1. HfO2 in Pca21, F on O's site next to N on O's site, charge +1, spin 1/2, on the O site with 3 Hf at a mean 2.10 Å and the O site with 3 Hf at a mean 2.10 Å, about C1 symmetry, nucleus: Hf with 1 N at 2.10 Å and 6 O at 2.13 to 2.22 Å, 2.1 Å from the atom with the most spin: r2SCAN on HSE06 geometries (remark: the electron may be partly the host's own; the isotropic part lacks core polarization) isotropic ¹⁷⁷Hf hyperfine coupling a -28.1 MHz, axial ¹⁷⁷Hf hyperfine coupling b (A∥ = a + 2b) 0.62 MHz